Simulation summary

1. low-cristobalite SiO2(101) carrying 4.9 single (Q³) SiOH groups per 100 Å², reaction Mg-O-H* + ZrCl4 → Mg-O-ZrCl3* + HCl (next cycle's ligand exchange; following O-H* + MgCp2 → O-Mg(C5H5)* + CpH and then O-Mg(C5H5)* + H2O → O-Mg(OH)* + CpH; the grafted Mg is bonded to two O and one OH of the surface), cell area 1.63 nm²: r2SCAN+rVV10 (remark: the reference surface relaxed to a lower form; the starting fragment isn't quite the equation's; the surface rearranged as it relaxed) new Zr-O bond length in the product 1.85 Å
2. clean anatase-TiO2(101), reaction ZrCl4 → ZrCl3* + Cl* (dissociative adsorption), cell area 1.16 nm²: r2SCAN+rVV10 new Zr-O bond length in the product 1.94 Å, new Cl-Ti bond length in the product 2.24 Å
3. OH-functionalized Si(100)-(2×1) with one OH/H pair on each dimer, identically oriented throughout the row, reaction O-H* + ZrCp(NMe2)3 → O-Zr(C5H5)(NMe2)2* + HNMe2 (first ligand exchange), cell area 1.18 nm²: r2SCAN+rVV10 new Zr-O bond length in the product 1.98 Å